DFT results

hydrogen interstitial close to the amorphous Al2O3/amorphous InGa3Zn2O8 interface, 1.9 Å from interface 1 in a-Al2O3, bonded to 1 O for q = +1 and to 1 Ga for q = -1 | HSE06 hybrid DFT (remark: one site in one model; one charge is only metastable; the H stays a proton, with its electrons on the stack's own atoms; its depth differs with its charge; this method missed its lab check) | thermodynamic charge-state transition energy (0/-1) measured from the valence band top of amorphous InGa3Zn2O8: 3.15 eV | (0/-1) charge transition level below the CBM of amorphous InGa3Zn2O8: -0.29 eV | thermodynamic charge-state transition energy (0/-1) measured from the valence band top of amorphous Al2O3: 2.86 eV | (0/-1) charge transition level below the CBM of amorphous Al2O3: 2.58 eV
a-HfO2/a-InGa3Zn2O8 interface with a nearby oxygen vacancy, z = 2.5 Å into amorphous InGa3Zn2O8, with z = 0 at interface 1 | HSE06 hybrid DFT (remark: one site in one model; a metastable level; the glass itself may hold the carrier; this method missed its lab check) | thermodynamic charge-state transition energy (+1/0) measured from the valence band top of amorphous InGa3Zn2O8: 2.32 eV